DFT results

diffusion of the Si vacancy along the coincidence interface of tetragonal MoSi2(110) with Ru(0001) (7:19 lattice match, 4.2° rotation, strains of 1.6% and 1.3% in Ru) was studied in DFT (PBEsol) (remark: the same calculation in r2SCAN missed its lab check; an idealized interface), where its segregation energy from the same defect in bulk MoSi2 (negative if bound) equals -1.16 eV.

diffusion of the Si vacancy along the (114)[1-10] symmetric tilt grain boundary in C11b MoSi2 was studied in DFT (PBEsol) (remark: not checked against measurements), where its segregation energy from the same defect in bulk MoSi2 (negative if bound) equals -2.55 eV.

diffusion of the Si self-interstitial along the coincidence interface of tetragonal MoSi2(110) with β-Si3N4(0001) (3:1 surface unit cells, twist angle 29.9°, in-plane strain in Si$_{3}$N$_{4}$ of 3.1% and 2.8%) was studied in RPBE (remark: the same calculation in r2SCAN missed its lab check; an idealized interface), where its segregation energy from the same defect in bulk MoSi2 (negative if bound) equals -5.70 eV.

diffusion of the Mo self-interstitial along the coincidence interface of tetragonal MoSi2(110) with N-terminated WC-type TaN(0001) (matched at 4:9 surface cells, rotated by 0.1°, TaN strained by 2.8% and 2.5%) was studied in r2SCAN meta-GGA (remark: this method missed its lab check; an idealized interface; not relaxed in its magnetic state), where its segregation energy from the same defect in bulk MoSi2 (negative if bound) equals -8.60 eV.

diffusion of the Mo vacancy along the coincidence interface of tetragonal MoSi2(110) with N-terminated wurtzite AlN(000-1) (4:9 surface unit cells, twist angle 0.1°, in-plane strain in AlN of -2.8% and -3.1%) was studied in RPBE (remark: the same calculation in r2SCAN missed its lab check; an idealized interface), where its segregation energy from the same defect in bulk MoSi2 (negative if bound) equals -2.31 eV.

diffusion of the Mo self-interstitial along the coincidence interface of tetragonal MoSi2(110) with bcc Ta(110) (3:7 lattice match, 24.7° rotation, strains of 1.4% and -3.1% in Ta) was studied in r2SCAN meta-GGA (remark: this method missed its lab check; an idealized interface; metastable, as the host can rebuild around the defect; the defect's lowest form includes an antisite, and might come apart), where its segregation energy from the same defect in bulk MoSi2 (negative if bound) equals -3.69 eV.

Within r2SCAN meta-GGA, diffusion of the Si self-interstitial along the coincidence interface of tetragonal MoSi2(110) with Si-terminated 3C-SiC(111) (matched at 4:9 surface cells, rotated by 0.1°, SiC strained by -2% and -2.3%) (remark: this method missed its lab check; an idealized interface) is found to have a segregation energy from the same defect in bulk MoSi2 (negative if bound) of -3.34 eV.

diffusion of the Si self-interstitial along the coincidence interface of tetragonal MoSi2(110) with two sheets of graphene (matched at 4:13 surface cells, rotated by 13.9°, graphene strained by 2.1% and 1.8%) was studied in RPBE+D4 (remark: the same calculation in r2SCAN missed its lab check; an idealized interface; its dispersion energy is unsure), where its segregation energy from the same defect in bulk MoSi2 (negative if bound) equals -4.51 eV.

Within DFT (PBEsol), diffusion of the Si vacancy along the coincidence interface of tetragonal MoSi2(110) with Ti(0001) (4:9 lattice match, 0.1° rotation, strains of 2.8% and 2.5% in Ti) (remark: the same calculation in r2SCAN missed its lab check; an idealized interface) is found to have a segregation energy from the same defect in bulk MoSi2 (negative if bound) of -1.68 eV.